* monostrontium ruthenate in I4/mcm, cadmium on the ruthenium site (Cd_Ru), 1 of 8 replaced: DFT-r2SCAN density of states within about 0.4 eV of the Fermi energy 0.226 states/eV per atom, spin polarisation of the electronic states near the Fermi level -78.84 %, total magnetization of the cell 16 Bohr magnetons, largest atomic spin magnetic moment 1.440 Bohr magnetons
* Ta2NbAl9 in I4/mmm, neutral Nb vacancy, 48-atom cell: DFT-r2SCAN average displacement of first-nearest-neighbor atoms away from the defect site -0.023 Å, maximum change in position of a host atom 0.110 Å